First-principles data

Formula & Symmetry & System & Method & Remark & CBM depth below vacuum [eV] \\
\hline
(0 1 0)-oriented TlRbTe surface & Pnma & 10.2 Å film & r²SCAN+D3(BJ) & - & 2.30 \\
Hf3SeS5 & - & sheet & DFT-r2SCAN & - & 5.73 \\
(0 1 0)-oriented Bi₂Sb₂SeTe₅ surface & Cm & 8.6 Å film & DFT-PBE & - & 4.15 \\
Zr₂HfSe₆ & C2/m & 2D sheet, 1 layer & DFT-PBEsol & - & 5.18 \\
Cs2SnI6 & Fm-3m & (111) surface, 13.3 Å film & DFT-PBEsol & - & 5.37 \\
Ge₂SSe & - & 2D sheet & DFT (LDA) & - & 3.52 \\
(1 0 0)-oriented Zn₂CdS₃ surface & I-4m2 & 7.9 Å film & RPBE & - & 3.85 \\
(0 1 0)-oriented GeSiO₄ surface & Cmmm & 15.3 Å film & PBE+D3(BJ) & - & 5.49 \\
Ga₂SeS & - & V_Ga⁰ defect (next to 1 Ga and 3 Se) in a sheet, 36-atom cell & HSE06+D3(BJ) & doubtful & 5.65 \\
(0 0 1)-oriented AlScO₃ perovskite surface & - & 5.0 Å film & DFT (LDA) & - & 3.03 \\
YAP (AlYO₃) & - & (1 0 0)-oriented surface, 10.7 Å film & HSE06@PBE & - & 2.33 \\
(11-20)-oriented Zn₂SeTe surface & P3m1 & 8.3 Å film & DFT (LDA) & - & 3.82 \\